Computed values

## one Br atom on free-standing monolayer h-BN with a divacancy, where it lands
r²SCAN+rVV10 results
guest harmonic frequency ω (highest mode, sheet held rigid): 215 1/cm
2nd largest harmonic wavenumber from the guest-only partial Hessian (sheet frozen): 204 1/cm
3rd highest guest harmonic frequency in the rigid-membrane approximation: 107 1/cm

## single Ne atom on a freestanding 1H-MoS2 monolayer with one S vacancy in the top surface, at the penetration transition state
r²SCAN+rVV10 results
guest harmonic frequency ω (highest mode, sheet held rigid): 508 1/cm
2nd largest harmonic wavenumber from the guest-only partial Hessian (sheet frozen): 499 1/cm

## one CO molecule on free-standing monolayer h-BN with a triangular nine-atom hole (six B and three N) whose 9 rim atoms each carry one H, at the transition state for passing through
r²SCAN+rVV10 results
remark: within the noise
4th highest harmonic vibrational frequency of the guest with the sheet fixed: 93 1/cm
5th highest harmonic vibrational frequency of the guest with the sheet fixed: 72 1/cm
ν_imag along the path (sheet atoms frozen): 27 1/cm

## one CH4 molecule on free-standing graphene with a six-atom hole (one ring) whose 6 rim atoms are replaced by N, at the transition state for passing through
r²SCAN+rVV10 results
remark: the molecule can also react with the sheet
guest harmonic frequency ω (highest mode, sheet held rigid): 3259 1/cm
2nd largest harmonic wavenumber from the guest-only partial Hessian (sheet frozen): 3247 1/cm
3rd highest guest harmonic frequency in the rigid-membrane approximation: 3244 1/cm
4th highest harmonic vibrational frequency of the guest with the sheet fixed: 3118 1/cm
5th highest harmonic vibrational frequency of the guest with the sheet fixed: 1523 1/cm
6th highest harmonic vibrational frequency of the guest with the sheet fixed: 1501 1/cm

## one He atom on free-standing pristine monolayer 1H-TaS2, at the transition state for passing through
rev-vdW-DF2 results
guest harmonic frequency ω (highest mode, sheet held rigid): 738 1/cm
2nd largest harmonic wavenumber from the guest-only partial Hessian (sheet frozen): 672 1/cm
ν_imag along the path (sheet atoms frozen): 554 1/cm

## atomic selenium (one atom) on a pristine freestanding monolayer h-BN nanosheet, as landed
r²SCAN+rVV10 results
remark: within the noise
2nd largest harmonic wavenumber from the guest-only partial Hessian (sheet frozen): 76 1/cm
3rd highest guest harmonic frequency in the rigid-membrane approximation: 74 1/cm

## one H2S molecule on free-standing pristine hexagonal bilayer SiO2, at the transition state for passing through
r²SCAN+rVV10 results
7th highest harmonic vibrational frequency of the guest with the sheet fixed: 287 1/cm
8th highest harmonic vibrational frequency of the guest with the sheet fixed: 271 1/cm
ν_imag along the path (sheet atoms frozen): 171 1/cm

## single Xe atom on freestanding pristine hexagonal 2L-SiO2, at the penetration transition state
r²SCAN+rVV10 results
guest harmonic frequency ω (highest mode, sheet held rigid): 176 1/cm
2nd largest harmonic wavenumber from the guest-only partial Hessian (sheet frozen): 175 1/cm